1. methylated amorphous SiO2 (a model of SiOCH), with 2.8 Si-CH3 and 1.4 OH per nm², reaction O-H* + HBpin → O-B(pin)* + H2 (HBpin = pinacolborane), 1.45 nm² cell, gas at 10 Pa: transition-state theory on optB88-vdW//r2SCAN+rVV10 (remark: r2SCAN+rVV10 missed its lab check on sticking probabilities; one patch of a glass that a learned potential made; the slab may have a lower form) log10 of the net rate per site in s⁻¹, ignoring competing reactions (150 °C) -10.3, log10 of the net rate per site in s⁻¹, ignoring competing reactions (250 °C) -8.5, log10 of the net rate per site in s⁻¹, ignoring competing reactions (350 °C) -7.2, log10 of the net rate per site in s⁻¹, ignoring competing reactions (450 °C) -6.3